{"formula": "CaPd4In2", "case": "(100)-oriented film, thickness t ≈ 8 Å (ordered-cell indices), Tl substitution at the outermost In sites", "xc": "HISS", "calculated Eg [eV]": 0.00}